Computed values

Crystal	System	Functional	Remark	Surface reaction energy ΔE, each adsorbate in its own cell [eV]
H$_2$O$_2$* dissociation to OOH* + H* on PF$_3$/Rh(111) with 3.0 PF$_3$ species/nm²	A = 1.01 nm²	rev-vdW-DF2	not checked against measurements; an adsorbed state may be short-lived	-0.23
surface dissociation step SiH$_2$I* + * → SiH$_2$* + I* on Si/Ti-terminated Ti$_5$Si$_3$(0001)	-	optB88-vdW//rev-vdW-DF2	not checked against measurements; the program warned about an electronic state	-1.04